DFT results

(As$_{2}$)(S$_{6}$)$_{2}$(As$_{4}$O$_{6}$)$_{2}$ (space group R$\bar{3}$m) / G₀W₀@r2SCAN, before the exciton / calculated G0W0 band gap without excitonic effects: 4.24 eV